Simulation summary

When Rh3Co5 (P2/m) is calculated with SevenNet-0 (machine-learned potential), the volume is 12.1 Å³ per atom.

When monoclinic Zn4SeTe3 (#8) is calculated with r2SCAN, the volume is 26.8 Å³ per atom.

We ran HSE06 on CdInGaSe2Te2 (C2) and found that its volume is 31.5 Å³ per atom.

When tetragonal Cd2SnGeAs4 (#121) is calculated with PET-OMat-S (machine-learned potential), the volume is 28.0 Å³ per atom.

We ran PET-OMAD-S (machine-learned potential) on tetragonal Hf3In4 (#127) and found that its volume is 22.7 Å³ per atom.

We ran MACE-MPA-0 (machine-learned potential) on BiTeS2O (P4/nmm) and found that its volume is 21.9 Å³ per atom.

When LiTiPtGa (P4/nmm) is calculated with PBEsol, the volume is 14.7 Å³ per atom.

We ran SOGGA on tetragonal MgSn4Te5 (#87) and found that its volume is 29.6 Å³ per atom.

We ran rev-vdW-DF2 on trigonal ZrP2O6F2 (#164) and found that its volume is 13.8 Å³ per atom.

We ran PBEsol on trigonal Hf2ZrSiC4 (#156) and found that its volume is 14.4 Å³ per atom.

We ran PBEsol on Co3Ge2 (C2/m) and found that its volume is 12.4 Å³ per atom.

We ran r²SCAN+D3(BJ)-ATM on orthorhombic CaAgBi (#62) and found that its volume is 26.1 Å³ per atom.